Calculated properties

We ran PBE0-D3(BJ)//ωB97X-D3(BJ) on dissociative electron capture by gaseous W(CO)$_{3}$(N$_{2}$) to form the W(CO)$_{2}$(N$_{2}$)⁻ anion and neutral CO (remark: not checked against measurements) and found that its 0 K thermochemical threshold energy is 0.83 eV.
We ran PBE0-D3(BJ)//ωB97X-D3(BJ) on the gas-phase reaction e + AsHF → AsH + F⁺ + 2e (remark: not checked against measurements) and found that its 0 K thermochemical threshold energy is 21.57 eV.